First-principles data

1. 4H-carborundum [P63mc, no. 186], oxygen in an interstitial position next to antisite silicon on the carbon sublattice, 4H polytype, charge -1, spin 1/2, on the hexagonal site of C, about Cs symmetry, nucleus: C with 4 Si at 1.86 to 1.91 Å, 4.25 Å from the atom with the most spin: r2SCAN on HSE06 geometries (remark: this charge is never the stable one; in a test radical the isotropic part was over 25% off the all-electron value) isotropic ¹³C hyperfine coupling constant 19.5 MHz, ¹³C anisotropic hyperfine parameter b (A∥ = a + 2b) 1.78 MHz
2. rutile tin(IV) oxide [P42/mnm, no. 136], nickel in an interstitial position, charge +2, 2 unpaired electrons: DFT (r2SCAN) on-site force constant of Ni along the softest direction 6.9 eV/Å², on-site force constant of Ni along the intermediate principal axis 13.1 eV/Å², on-site IFC of Ni (stiffest axis) 33.4 eV/Å²
3. interstitial Be in amorphous NbN, relaxed from the largest voids, mean over sites: PBEsol on r2SCAN geometries (remark: the same calculation in r2SCAN missed its lab check; a learned potential made the glass; the glass settled further at some sites; single hops understate the barrier to diffusion) energy barrier of the most facile single hop 1.34 eV, dissolution energy at the saddle point of the lowest-barrier hop, relative to bulk Be 0.94 eV
4. gallium zinc oxide (amorphous, 1 Ga per 1 Zn), O atom (bonded to 3 Ga; 2.53 Å from the defect) at interstitial H (charge -1; as H on metal; nearest metals Zn at 1.7 Å, Ga at 1.8 Å, Zn at 3.1 Å, Zn at 3.2 Å and Ga at 3.2 Å): DFT (r2SCAN) (remark: not checked against measurements; a learned potential made the glass; usually not the lowest form at this charge; without the cell's charged background, about 0.2 eV higher per unit of positive charge; with the core hole its sign may differ) ΔEB(O 1s, initial state) with respect to the pristine-film O average -0.20 eV, initial-state contribution to the O 1s binding energy shift, referenced to the same atom with no defect present -0.49 eV
5. monoclinic HfO2 [P21/c], Ag on Hf's site, charge -2, spin 1/2, about C1 symmetry, nucleus: Ag with 4 O at 2.06 to 2.23 Å, part of the defect and with the most spin: PBEsol on HSE06 geometries Voronoi spin population of the atom 0.452 electrons
6. reaction Si2H6* → 2 SiH3* on Ni/Si-terminated NiSi(111) precovered with 1.9 dmap per nm², 1.54 nm² cell, dmap: 1-dimethylamino-2-propoxide: optB88-vdW//rev-vdW-DF2 (remark: the same calculation in rev-vdW-DF2 missed its lab check on clean surfaces' barriers; the layer has a lower arrangement that the search missed; the clean surface's cell may differ in width) transition-state energy relative to that on the clean surface, both referenced to the gas phase -0.13 eV
7. bond-breaking step CH3CH2I* → CH2CH2I* + hydrogen adatom on molybdenum (110) with a preadsorbed CO density of 10.7 nm⁻², 1.12 nm² cell: harmonic transition-state theory on RPBE//rev-vdW-DF2 (remark: the barrier may be too high, as the path starts above the reactants' lowest state; further bonds break past the saddle; the reactant is unbound in this method, so this means little) log10(k1/s⁻¹), forward step, T = 200 °C -7.1, log10(k1/s⁻¹), forward step, T = 300 °C -3.9, log10(k1/s⁻¹), forward step, T = 400 °C -1.6
8. reaction RhCp(CO)2* → Rh(CO)2* + (Cp)* on Rh(111) precovered with 5.7 CO per nm², 1.57 nm² cell: optB88-vdW//rev-vdW-DF2 (remark: the same calculation in rev-vdW-DF2 missed its lab check on clean surfaces' barriers; DFT didn't follow the whole path; the clean surface's value is doubtful) transition-state energy relative to that on the clean surface, both referenced to the gas phase -0.05 eV
9. bare Si(100)-p(2×2) with asymmetric dimers, reaction H2O → OH* + H* (dissociative adsorption), 1.18 nm² cell: r2SCAN+rVV10 TS bond length of the new H-Si bond 1.86 Å, TS bond length of the new O-Si bond 1.81 Å, saddle-point distance R(H···O) of the bond broken in the reaction 1.27 Å, lower bound on the imaginary frequency of the transition state 1259 1/cm
10. an O vacancy near the interface of HfO2/SiO2 on Si(001), 1.8 Å into the amorphous HfO2 from interface 3, the second interface of SiO2 with HfO2, at a site bonded to 3 Hf: DFT (r2SCAN) (remark: one site in one model; shallow levels aren't counted; a lower structure may be missing) most stable defect charge state with the Fermi energy at the top of the silicon valence band 2 e, thermodynamically stable charge state for EF at the Si CBM 1 e
11. decomposition of adsorbed AlCp(N(CH3)2)2 to adsorbed AlCp(N(CH3)2) and adsorbed N(CH3)2 on the Al/Ru-terminated (110) surface of RuAl: optB88-vdW//rev-vdW-DF2 (remark: the same calculation in rev-vdW-DF2 missed its lab check) energy of the activated complex relative to the reactant in the gas phase -2.73 eV
12. hydroxyl-terminated α-Al2O3(0001) (15.3 μ-OH/nm²), band of the bend of OH bonded to two Al (mixed with the wag of CH2 bonded to C and Ru; the 2nd highest in wavenumber of 3 such; one mode per cell) at the reacting site after the step Ru(dmbd)(CO)3 → Ru(dmbd)(CO)2* + CO (dmbd = 2,3-dimethylbutadiene), 1.4 nm² cell: r2SCAN+rVV10 (remark: such values missed their lab check in r2SCAN+rVV10; the product may have lower forms) ν̃_harm 849 1/cm, harmonic frequency with H replaced by D 661 1/cm
13. niobium subnitride (Nb2N) [P-31m, no. 162], Cl_i diffusion, at rest Cl takes a site of N and pushes that atom out: r2SCAN+rVV10 on rescaled r2SCAN geometries (remark: not checked against measurements; the lowest interstitial has a host atom off its site, which may take a high barrier to reach; in the undisturbed crystal it would dissolve less, bind to vacancies more strongly and perhaps move faster; the small cell strains the saddle, raising its energy; reaching this path from the most stable site may cost more) 3D migration energy barrier Em without zero-point correction 2.78 eV, 3D diffusion barrier with r2SCAN zero-point correction 2.77 eV
14. *CHOH → *COH + *H over Ir(100): rev-vdW-DF2 C–H distance in the transition state, breaking bond 1.23 Å, magnitude of the imaginary frequency at the transition state in the rigid-slab approximation 268 1/cm, net Bader charge of the adsorbate at the transition state -0.07 e, ZPE correction to the forward barrier -0.09 eV
15. Ni2Al3 [P-3m1, no. 164], free-standing wire, 0.59 nm across and running along [0001],, 10 atoms per repeat, as Al6Ni4: DFT (r2SCAN) broadened density of states at the Fermi level (EF in the band gap) 0.333 states/(eV atom)
16. β-trisilicon tetranitride, hydrogen substitutional on nitrogen, 2c (on the threefold axis) N site, charge -2, H relaxed off the site, like an interstitial beside a vacancy, no free-carrier scattering, averaged over directions: HSE06 (partly with r2SCAN force constants) + T-matrix and Boltzmann transport (remark: the same calculation in r2SCAN missed its lab check on dopants that give free carriers; the defect's scattering is probably a little low; this method makes the pure crystal's conductivity far too high; a defect's relative effect may be much too large; rough, as an atom is too loosely held to be harmonic) concentration of defects at which the phonon thermal conductivity at room temperature falls by 10% 6.4e+18 per cm³, concentration of defects at which the phonon thermal conductivity at room temperature falls by 50% 8.2e+19 per cm³